Compound, Space group, System, Method, Electron effective mass [electron masses]
Sr2TeSeV4O16, C2/m, +0.5% [100] uniaxial strain, PBEsol, 1.15